Simulation summary

Formula	Case	Method	Remark	Em at +2% biaxial (001) in-plane strain, most favourable orientation [eV]
c-boron arsenide	Siᵢ diffusion, path: the lowest for long-range travel, charge 0	DFT-r2SCAN	a rival form or path lies close; it may have changed its form; not checked against measurements	2.080